Computed values

DFT-r2SCAN predicts that CaGeSi (space group P2/m) has a number of electrons in occupied 4s states per Ge atom of 1.5, a band center ε_4s − EF of occupied Ge states of -9.07 eV, a number of electrons in occupied 4p states per Ge atom of 3.2, a band center ε_4p − EF of occupied Ge states of -3.35 eV, a number of electrons in occupied 3p states per Si atom of 3.1 and a band center ε_3p − EF of occupied Si states of -3.40 eV.
r2SCAN+rVV10 gives Rb₂NaAlCl₆ (space group Fm3̄m, #225) a number of electrons in occupied 4p states per Rb atom of 6.0, a centre of gravity of the occupied Rb 4p states with respect to the top of the valence band of -8.62 eV, a number of electrons in occupied 3p states per Al atom of 1.6, a number of electrons in occupied 3p states per Cl atom of 5.6 and a centre of gravity of the occupied Cl 3p states with respect to the top of the valence band of -1.46 eV.
r2SCAN+rVV10 gives C10H17Cl4N3V (space group P-1) a number of electrons in occupied 2p states per N atom of 3.6, a centre of gravity of the occupied N 2p states with respect to the top of the valence band of -5.18 eV, a number of electrons in occupied 1s states per H atom of 0.6, a centre of gravity of the occupied H 1s states with respect to the top of the valence band of -5.98 eV, a number of electrons in occupied 3d states per V atom of 3.4 and a centre of gravity of the occupied V 3d states with respect to the top of the valence band of -2.46 eV.
r2SCAN+rVV10 predicts that Rb₂CaCe₂S₆ (space group C2/m, #12) has a number of electrons in occupied 4p states per Rb atom of 6.0, a centre of gravity of the occupied Rb 4p states with respect to the top of the valence band of -9.70 eV, a number of electrons in occupied 5d states per Ce atom of 2.2, a number of electrons in occupied 4f states per Ce atom of 1.0, a centre of gravity of the occupied Ce 4f states with respect to the top of the valence band of -0.42 eV and a number of electrons in occupied 3p states per S atom of 4.8.
r2SCAN+rVV10 gives Cs₂ZrAs₂ (space group Ibam, #72) a number of electrons in occupied 5p states per Cs atom of 6.0, a centre of gravity of the occupied Cs 5p states with respect to the top of the valence band of -9.45 eV, a number of electrons in occupied 4d states per Zr atom of 2.8, a number of electrons in occupied 4s states per As atom of 1.7, a centre of gravity of the occupied As 4s states with respect to the top of the valence band of -9.76 eV and a number of electrons in occupied 4p states per As atom of 4.2.
r2SCAN+rVV10 gives C₈HCsN₄O₂ (space group P1̄, #2) a number of electrons in occupied 5p states per Cs atom of 6.0, a centre of gravity of the occupied Cs 5p states with respect to the top of the valence band of -6.73 eV, a number of electrons in occupied 2p states per C atom of 2.3, a centre of gravity of the occupied C 2p states with respect to the top of the valence band of -5.79 eV, a number of electrons in occupied 2p states per O atom of 4.6 and a centre of gravity of the occupied O 2p states with respect to the top of the valence band of -4.22 eV.
DFT-r2SCAN gives VPdPtAu (space group P4mm, #99) a number of electrons in occupied 3d states per V atom of 3.8, a band center ε_3d − EF of occupied V states of -1.97 eV, a number of electrons in occupied 4d states per Pd atom of 9.3, a band center ε_4d − EF of occupied Pd states of -3.13 eV, a number of electrons in occupied 5d states per Pt atom of 9.0 and a band center ε_5d − EF of occupied Pt states of -3.64 eV.
r2SCAN+rVV10 predicts that K₂FeGeTe₄ (space group I4̄2m, #121) has a number of electrons in occupied 4p states per Ge atom of 2.4, a number of electrons in occupied 5s states per Te atom of 1.8, a centre of gravity of the occupied Te 5s states with respect to the top of the valence band of -10.97 eV, a number of electrons in occupied 5p states per Te atom of 4.7 and a centre of gravity of the occupied Te 5p states with respect to the top of the valence band of -2.39 eV.
DFT-r2SCAN predicts that Nb₂ZnIn (space group I4/mmm, #139) has a number of electrons in occupied 4d states per Nb atom of 4.4, a band center ε_4d − EF of occupied Nb states of -2.03 eV, a number of electrons in occupied 3d states per Zn atom of 9.9, a band center ε_3d − EF of occupied Zn states of -7.50 eV, a number of electrons in occupied 5s states per In atom of 1.1 and a band center ε_5s − EF of occupied In states of -6.73 eV.
r2SCAN+rVV10 gives C₈H₈N₂O (space group P1̄, #2) a number of electrons in occupied 2p states per C atom of 2.7, a centre of gravity of the occupied C 2p states with respect to the top of the valence band of -5.15 eV, a number of electrons in occupied 1s states per H atom of 0.6, a centre of gravity of the occupied H 1s states with respect to the top of the valence band of -5.52 eV, a number of electrons in occupied 2p states per O atom of 4.7 and a centre of gravity of the occupied O 2p states with respect to the top of the valence band of -3.34 eV.
DFT-r2SCAN gives MgZr2Zn3 (space group P4/mmm) a number of electrons in occupied 4d states per Zr atom of 3.6, a band center ε_4d − EF of occupied Zr states of -1.60 eV, a number of electrons in occupied 3d states per Zn atom of 9.9 and a band center ε_3d − EF of occupied Zn states of -7.29 eV.
DFT-r2SCAN predicts that La₆TaO₁₂ (space group R3̄, #148) has a number of electrons in occupied 5d states per La atom of 1.1, a band center ε_5d − EF of occupied La states of -1.94 eV, a number of electrons in occupied 4f states per La atom of 0.2, a band center ε_4f − EF of occupied La states of -0.99 eV, a number of electrons in occupied 5d states per Ta atom of 2.3 and a band center ε_5d − EF of occupied Ta states of -3.03 eV.